First-principles data

- cubic TmMg(100) on rhombohedral AgInO2(01-12): r²SCAN+rVV10 with HSE06 band edges (remark: this method failed a lab check: a barrier's change between two metals on one substrate; 4f levels left out) n-type barrier height -0.48 eV, p-type barrier height 2.10 eV
- Ti_Ni at the B-type NiSi2(111)/Si(111) interface, 1.95×10¹⁴ atoms/cm²: HSE06 (remark: another sort of site lies lower; an idealized interface; the same calculation in r2SCAN failed its lab check) n-type Schottky barrier height 0.22 eV, hole barrier height 0.93 eV
- VH2 in contact with InAlAs2(110): r²SCAN with HSE06 band edges (remark: this method failed its lab check) n-type barrier height 0.37 eV, p-type barrier height 0.99 eV
- Fm-3m ZrN(100) on Cmce Bi2TeO6(010): r²SCAN+rVV10 with HSE06 band edges (remark: this method failed a lab check: a barrier's change between two metals on one substrate) n-type barrier height 1.11 eV, p-type barrier height 1.86 eV
- ZrB2(0001)/GaN(0001) interface with interstitial H, 2.85×10¹⁴ atoms/cm²: HSE06 (remark: the cell has a built-in field; a lone dopant may differ; an idealized interface; the same calculation in r2SCAN failed its lab check on Si and Ge) n-type Schottky barrier height 1.20 eV, hole barrier height 2.00 eV
- ScSi on AlSb(001): r²SCAN with HSE06 band edges (remark: this method failed a lab check: a barrier's change between two contacts on one III–V crystal; this method failed a lab check: a barrier's change between two nitrides or other such compounds on Si or Ge) n-type barrier height 0.73 eV, p-type barrier height 0.84 eV
- GdSi2 in contact with diamond(100): r²SCAN with HSE06 band edges (remark: this method failed its lab check; 4f levels left out) n-type barrier height 4.26 eV, p-type barrier height 1.04 eV
- cubic CoAl(110) on cubic GaN(110): r²SCAN+rVV10 with HSE06 band edges (remark: this method failed a lab check: a barrier's change between two metals on one substrate) n-type barrier height 0.96 eV, p-type barrier height 2.04 eV